Calculated properties

Within HSE06 ΔSCF on r2SCAN+rVV10 geometries, an Al atom (in C4H10AlO; bonded to O and C, and to 2 N of the surface) of reacted AlMe2(OiPr) (split into C4H10AlO (on Al and N) and CH3 (on Al)) on pristine AlN(101̄0) (coverage 0.59 per nm²) (remark: not checked against measurements; other products may be lower) is found to have a ΔBE(Al 2p3/2) vs. Al bonded to O and 2 C in AlMe2(OiPr) gas of -0.55 eV.